{"formula": "CaTiO3", "sg": "Pm-3m, #221", "case": "on the lattice of SrTiO3", "xc": "optB88-vdW", "calculated smallest direct gap [eV]": 2.288, "lab value": "unstrained CaTiO3 (orthorhombic perovskite, Pnma): smallest direct gap = 3.5 eV (Gamma-Gamma, approximate)"}
{"formula": "InGa2N3", "sg": "I-4m2, #119", "case": "+2% uniaxial strain along [001]", "xc": "PBE0@PBE", "calculated smallest direct gap [eV]": 2.353}